slab of Si(111) whose top-layer atoms are each capped with one Br, etch step (*Si)3SiBr + H2O(g) → (*Si)2SiBr(OH) + *SiH (H2O breaking the Si-Si back bond), 1.15 nm² cell
functional: HSE06-D3(BJ)//r2SCAN+rVV10 with a CCSD(T) cluster correction
remark: r2SCAN+rVV10 missed its lab check on barriers; a higher saddle may lie on the way
activation barrier (from the adsorbed state): 3.05 eV
overall barrier (largest rise from any state to a later one): 3.05 eV

hydroxylated α-quartz SiO₂(0001) surface with a geminal silanol density of 9.7 OH/nm², etch step (*O)SiF3 + HF(g) + iPrOH(g) → *OH + CH3(CH(CH3)(OH))(g) + SiF4(g) (HF breaking the last Si-O back bond, with iPrOH as the proton's relay; once the site has reacted with 1 HF), 1.44 nm² cell
functional: rev-vdW-DF2//r2SCAN+rVV10
remark: r2SCAN+rVV10 missed its lab check on barriers
activation barrier (from the adsorbed state): 1.29 eV
transition-state energy (relative to the separated reactants): -0.12 eV
reverse barrier (from the adsorbed products): 0.64 eV
overall barrier (largest rise from any state to a later one, desorption included): 1.29 eV

slab of Ge(110) whose top-layer atoms are each capped with one H, etch step (*Ge)(*GeH)2Ge(OCH3) + H2O(g) → (*Ge)(*GeH)Ge(OCH3)(OH) + *GeH2 (H2O breaking the Ge-Ge chain bond), 1.36 nm² cell
functional: r2SCAN+rVV10
remark: this method missed its lab check on barriers
activation barrier (from the adsorbed state): 2.03 eV
transition-state energy (relative to the separated reactants): 1.74 eV
reverse barrier: 0.84 eV
overall barrier (largest rise from any state to a later one): 2.03 eV

(0001) β-Si₃N₄ bearing 6.0 Si-H bonds and 6.0 NH groups per nm², etch step (*N)2(*NH)SiH + H2O(g) → (*N)(*NH)SiH(OH) + *NH (H2O breaking the Si-N back bond (to *N)), 1.50 nm² cell
functional: HSE06-D3(BJ)//r2SCAN+rVV10 with a ωB97M-V cluster correction
remark: r2SCAN+rVV10 missed its lab check on barriers
activation barrier (from the adsorbed state): 1.53 eV
transition-state energy (relative to the separated reactants): 1.16 eV
reverse barrier: 0.55 eV
overall barrier (largest rise from any state to a later one): 1.53 eV